Calculated properties

When W2MoS6 (P-6m2) is calculated with r²SCAN+rVV10, the crystal density is 6.49 g/cm^3.
When ScTeSe (Cmcm) is calculated with hybrid DFT (HSE06), the bandgap calculated with spin–orbit coupling (SOC) is 0.00 eV.